Simulation summary

TiRh8 [I4/mmm], (110) surface, 11.4 Å film | DFT (r2SCAN) | DOS within ~0.2 eV of EF 1.314 states/eV per atom
TaSn2 (100) surface [Fddd, #70], 5.6 Å film | DFT (PBEsol) | DOS within ~0.2 eV of EF 0.694 states/eV per atom
Pd2Ag7 (10-10) surface [P-31m, #162], 4.3 Å film | GAM (remark: doubtful) | DOS within ~0.2 eV of EF 0.267 states/eV per atom
Hf2S3 (010) surface [C2/m, #12], 15.9 Å film | hybrid DFT (HSE06) | DOS within ~0.2 eV of EF 0.309 states/eV per atom